{"compound": "Rh5RuY6", "space_group": "Cmmm, No. 65", "system": "(010) slab, film thickness 7.2 Å", "method": "GGA-PBEsol", "surface energy per unit area [J m-2]": 1.5}
{"compound": "AuAl8", "space_group": "I4/mmm", "system": "(001) surface, 8.0 Å film", "method": "HSE", "remark": "doubtful: it includes the strain energy of another functional's geometry", "surface energy per unit area [J m-2]": 1.0}
{"compound": "Co8Cu", "space_group": "I4/mmm", "system": "(001) surface, 3.5 Å film", "method": "SevenNet-l3i5 (machine-learned potential)", "surface energy per unit area [J m-2]": 1.8}
{"compound": "Ga5AgMg4", "space_group": "P4/mmm, No. 123", "system": "(101) slab, film thickness 6.0 Å", "method": "GGA-PBEsol", "remark": "doubtful: the cells may differ in a second way, such as a distortion that only some of them made, so their differences needn't come from the stated change", "surface energy per unit area [J m-2]": 0.7}
{"compound": "Ni5Ti3", "space_group": "P4/mmm, No. 123", "system": "(110) slab, film thickness 10.8 Å", "method": "vdW-DF3-opt2", "remark": "doubtful: it includes the strain energy of another functional's geometry", "surface energy per unit area [J m-2]": 2.1}
{"compound": "C49-TiSi2", "system": "(110) slab, film thickness 6.8 Å", "method": "r²SCAN", "surface energy per unit area [J m-2]": 2.0}
{"compound": "inverse Heusler CoFe2Si", "space_group": "F-43m, No. 216", "system": "(110) slab, film thickness 3.9 Å", "method": "optB88-vdW", "remark": "doubtful: it includes the strain energy of another functional's geometry", "surface energy per unit area [J m-2]": 2.5}
{"compound": "Cd2Sr3P4", "space_group": "C2/m, No. 12", "system": "(010) slab, film thickness 8.6 Å", "method": "PET-OMat-S+D3(BJ) (machine-learned potential)", "surface energy per unit area [J m-2]": 1.0}
{"compound": "LiTlHgTe2", "space_group": "C2/m", "system": "(001) surface, 9.1 Å film", "method": "r²SCAN", "surface energy per unit area [J m-2]": 0.1}
{"compound": "Sn2Pb3Se2Te3", "space_group": "C2/m, No. 12", "system": "(100) slab, film thickness 6.4 Å", "method": "GGA-PBEsol", "surface energy per unit area [J m-2]": 0.5}
{"compound": "Nb2Mg2O7", "space_group": "C2/m, No. 12", "system": "(110) slab, film thickness 15.5 Å", "method": "LDA", "remark": "doubtful: it includes the strain energy of another functional's geometry", "surface energy per unit area [J m-2]": 1.1}
{"compound": "IrV2C", "space_group": "P6_3/mmc, No. 194", "system": "(11-20) slab, film thickness 7.1 Å", "method": "PET-OMat-S (machine-learned potential)", "surface energy per unit area [J m-2]": 3.0}
{"compound": "Zn2CaRb2Se4", "space_group": "C2/m, No. 12", "system": "(010) slab, film thickness 8.2 Å", "method": "HSE", "surface energy per unit area [J m-2]": 0.5}
{"compound": "Ti2HfN2", "space_group": "Immm, No. 71", "system": "(100) slab, film thickness 9.3 Å", "method": "GGA-PBEsol", "surface energy per unit area [J m-2]": 3.1}
{"compound": "Au3Pd2Ca2", "space_group": "C2/m, No. 12", "system": "(001) slab, film thickness 19.2 Å", "method": "HSE", "remark": "doubtful: it includes the strain energy of another functional's geometry", "surface energy per unit area [J m-2]": 1.0}
{"compound": "NbHf2TiC4", "space_group": "R3m, No. 160", "system": "(11-20) slab, film thickness 8.0 Å", "method": "BEEF-vdW", "remark": "doubtful: it includes the strain energy of another functional's geometry", "surface energy per unit area [J m-2]": 3.5}
{"compound": "L12 Rh3Nb", "system": "(311) slab, film thickness 5.8 Å", "method": "GGA-PBEsol", "surface energy per unit area [J m-2]": 3.1}
{"compound": "Mo3WTa", "space_group": "Cm, No. 8", "system": "(010) slab, film thickness 8.9 Å", "method": "r²SCAN", "surface energy per unit area [J m-2]": 3.1}
{"compound": "Ni3Co", "space_group": "Imm2, No. 44", "system": "(100) slab, film thickness 7.3 Å", "method": "PET-OMat-S (machine-learned potential)", "surface energy per unit area [J m-2]": 2.5}
{"compound": "Fe3Co2", "space_group": "I4/mmm", "system": "(001) surface, 14.1 Å film", "method": "GGA-PBEsol", "surface energy per unit area [J m-2]": 3.0}
{"compound": "Al3FeMn2", "space_group": "P4/mmm, No. 123", "system": "(101) slab, film thickness 5.4 Å", "method": "SevenNet-0 (machine-learned potential)", "surface energy per unit area [J m-2]": 1.9}
{"compound": "SnCa3Se4", "space_group": "P4/mmm, No. 123", "system": "(110) slab, film thickness 14.7 Å", "method": "PET-OMAD-S (machine-learned potential)", "surface energy per unit area [J m-2]": 0.4}
{"compound": "TiLu2MgO6", "space_group": "P2_1/c, No. 14", "system": "(010) slab, film thickness 5.5 Å", "method": "SevenNet-l3i5 (machine-learned potential)", "surface energy per unit area [J m-2]": 1.2}
{"compound": "CuSrS2", "space_group": "Cmcm, No. 63", "system": "(001) slab, film thickness 6.8 Å", "method": "PET-OMAD-S (machine-learned potential)", "surface energy per unit area [J m-2]": 0.7}